Computed values

* Rh₅CoW₆ (P1): r²SCAN+rVV10 calculated band gap Eg 0.0 eV